Calculated properties

formula	space group	method	computed electronic band gap [eV]
MoSi₂O₇	C2	HSE06	5.39